Simulation summary

* monoclinic Mo<sub>5</sub>Ti<sub>5</sub>Ge<sub>3</sub>Si<sub>3</sub> [No. 8], Mo<sub>Ti</sub><sup>0</sup> (next to 3 Ge, 1 Mo and 2 Si), vs. pure elements, 32 atoms/cell: hybrid DFT (HSE06) (remark: doubtful: it includes the strain energy of another functional's geometry) formation energy 1.50 eV
* Hf4O [R-3], neutral H interstitial, 30-atom cell, O-rich: DFT (r2SCAN) formation energy -0.37 eV
* BeZnS2 [I-42d], neutral Zn vacancy, 32-atom cell, from the pure elements: MACE-MPA-0 (machine-learned potential) formation energy 3.34 eV
* rhombohedral Al<sub>5</sub>Cu<sub>2</sub> [No. 166], Al<sub>Cu</sub><sup>0</sup>, 49-atom host supercell, Al-rich regime: DFT (PBEsol) (remark: doubtful) formation energy 0.04 eV